DFT results

[r2SCAN+rVV10] amorphous As14Te86 (remark: a learned potential made the glass): density = 5.62 g/cm³
[r2SCAN+rVV10] amorphous Ta60Zr32Si8 oxide (remark: a learned potential made the glass): density = 6.56 g/cm³
[r2SCAN+rVV10] non-crystalline In0.66Mg0.29Ge0.05O1.38 (remark: a learned potential made the glass): density = 5.912 g/cm³, Young's modulus = 108.846 GPa, mean coordination of the cations = 5.339, mean bond length = 2.112 Å, formation energy = -2.049 eV/atom
[r2SCAN meta-GGA] a-Fe83Mo5P12 (remark: a learned potential made the glass): density = 7.502 g/cm³, mean coordination = 12.545, mean bond length = 2.592 Å, formation energy = 0.006 eV/atom
[r2SCAN+rVV10] amorphous Ge21As9Se70 (remark: a learned potential made the glass): density = 4.146 g/cm³, Young's modulus = 13.201 GPa, mean coordination = 2.510, mean bond length = 2.386 Å, formation energy = -0.134 eV/atom
[r2SCAN meta-GGA] a-B14Co55Fe31 (remark: a learned potential made the glass): density = 8.107 g/cm³, mean coordination = 12.31, mean bond length = 2.462 Å, formation energy = 0.031 eV/atom
[r2SCAN meta-GGA] a-Ni18Ta71Ti11 (remark: a learned potential made the glass): density = 14.153 g/cm³, mean coordination = 12.54, mean bond length = 2.900 Å, formation energy = 0.043 eV/atom
[r2SCAN+rVV10] non-crystalline Si0.37B0.34P0.29O1.975 (remark: a learned potential made the glass): density = 2.29 g/cm³
[a learned potential] non-crystalline SiAlOxNy (Si:Al = 63:37, O:N = 73:27): density = 2.672 g/cm³, number density = 79.802 atoms/nm³, mean coordination of the cations = 4.091
[r2SCAN+rVV10] non-crystalline HfAlSiScOxNy (Hf:Al:Si:Sc = 49:24:15:12, O:N = 72:28) (remark: a learned potential made the glass): density = 6.832 g/cm³, Young's modulus = 162.082 GPa, mean coordination of the cations = 5.326, mean bond length = 2.021 Å, formation energy = -2.922 eV/atom
[r2SCAN+rVV10] non-crystalline Ta0.57Ti0.43O2.285 (remark: a learned potential made the glass): density = 6.31 g/cm³
[r2SCAN+rVV10] non-crystalline Zr0.86Bi0.09Ti0.05O1.955 (remark: a learned potential made the glass): density = 5.77 g/cm³
[r2SCAN+rVV10] non-crystalline Ge24S13Sb19Se44 (remark: a learned potential made the glass): density = 4.572 g/cm³, Young's modulus = 21.743 GPa, mean coordination = 2.720, mean bond length = 2.482 Å, formation energy = -0.179 eV/atom
[r2SCAN meta-GGA] a-Co27Ni6Zr67 (remark: a learned potential made the glass): density = 7.132 g/cm³, mean coordination = 12.37, mean bond length = 2.999 Å, formation energy = -0.083 eV/atom
[r2SCAN+rVV10] amorphous Zr54Al46 oxynitride with 31% N (remark: a learned potential made the glass): density = 4.656 g/cm³, Young's modulus = 154.364 GPa, mean coordination of the cations = 5.381, mean bond length = 2.040 Å, formation energy = -2.800 eV/atom
[a learned potential] Si–Al–Y–O glass (26.1 at.% Si, 5.6 at.% Al, 3.1 at.% Y and 65.2 at.% O): density = 2.504 g/cm³, number density = 68.429 atoms/nm³, mean coordination of the cations = 4.207
[r2SCAN+rVV10] non-crystalline Ta0.78Y0.22O2.28 (remark: a learned potential made the glass): density = 7.64 g/cm³
[a learned potential] non-crystalline MgSiOxNy (Mg:Si = 50:50, O:N = 93:7): density = 2.685 g/cm³, number density = 80.537 atoms/nm³, mean coordination of the cations = 4.384
[r2SCAN+rVV10] non-crystalline Sn0.71Ga0.15In0.14O1.855 (remark: a learned potential made the glass): density = 6.47 g/cm³
[r2SCAN+rVV10] non-crystalline Si0.59Ca0.18P0.17Al0.06O1.875 (remark: a learned potential made the glass): density = 2.50 g/cm³
[r2SCAN+rVV10] amorphous Zn60Ga40 oxide (remark: a learned potential made the glass): density = 5.31 g/cm³
[r2SCAN+rVV10] non-crystalline Ge21Sb17Te62 (remark: a learned potential made the glass): density = 5.668 g/cm³, Young's modulus = 23.210 GPa, mean coordination = 2.727, mean bond length = 2.795 Å, formation energy = 0.032 eV/atom
[r2SCAN+rVV10] amorphous Si28Se72 (remark: a learned potential made the glass): density = 3.472 g/cm³, Young's modulus = 12.759 GPa, mean coordination = 2.563, mean bond length = 2.300 Å, formation energy = -0.334 eV/atom
[r2SCAN+rVV10] amorphous Sb38Ge29Se33 (remark: a learned potential made the glass): density = 5.329 g/cm³, Young's modulus = 29.734 GPa, mean coordination = 3.037, mean bond length = 2.633 Å, formation energy = -0.018 eV/atom